First-principles data

Q: What does RPBE//rev-vdW-DF2 give for an adsorbate layer of NO on NiAl(100) with Al termination (surface cell area 1.0 nm²) (remark: not checked against measurements; the surface itself rearranges; a forced packing, past saturation)?
A: The E$_{ads}$ per adsorbate at 14.1 nm⁻² (average, negative = bound) is -1.35 eV.

Task: estimate the optB88-vdW//rev-vdW-DF2 result for the P(CH$_{3}$)$_{3}$-covered Al/Cu-terminated θ-CuAl$_{2}$(101) surface (surface cell area 1.41 nm²) (remark: not checked against measurements).
Answer: E$_{ads}$ per adsorbate at 0.7 nm⁻² (average, negative = bound) -1.14 eV, E$_{ads}$ per adsorbate at 1.4 nm⁻² (average, negative = bound) -1.11 eV, E$_{ads}$ per adsorbate at 2.1 nm⁻² (average, negative = bound) -1.07 eV and E$_{ads}$ per adsorbate at 2.8 nm⁻² (average, negative = bound) -0.98 eV